| formula | symmetry | case | theory | remark | result |
|---|---|---|---|---|---|
| Y2AgCu4Ga3 | P-4m2 | V_Y⁰ defect, supercell of 30 atoms | HSE06 | - | density of states within about 0.4 eV of the Fermi level 0.415 states/eV per atom |
| HfNb3O8 | R-3m | N_O defect (site 1 of 4), x_N = 12.5% | SCAN+rVV10 | doubtful: the average over energy may be far from the value at the Fermi level itself, and can even change the other way | density of states within about 0.4 eV of the Fermi level 0.736 states/eV per atom |
| NbRuCo4 | F-43m | - | vdW-DF-C09 | - | density of states within about 0.4 eV of the Fermi level 1.439 states/eV per atom; spin polarisation near the Fermi level -35.69 %; largest spin moment on one atom 1.260 μB |
| Zr2IrPt3Si4 | P-4m2 | Ir_Zr⁰ defect, supercell of 40 atoms | PBEsol | - | density of states within about 0.4 eV of the Fermi level 0.325 states/eV per atom |
| Hf2PbC MAX phase | - | N_C defect, site fraction 1/8 | HSE06 | - | density of states within about 0.4 eV of the Fermi level 0.329 states/eV per atom |
| Sc2InS4 | I41/amd | - | optB88-vdW | - | density of states within about 0.4 eV of the Fermi level 0.411 states/eV per atom |
| nine-layer rhombohedral BaRuO3 | - | As_Ru defect (site 2 of 2), site fraction 1/6 | r²SCAN | - | density of states within about 0.4 eV of the Fermi level 0.526 states/eV per atom |
| Sr3Zn11 | C2/m | O_i⁰ defect, supercell of 28 atoms | r²SCAN | - | density of states within about 0.4 eV of the Fermi level 0.336 states/eV per atom |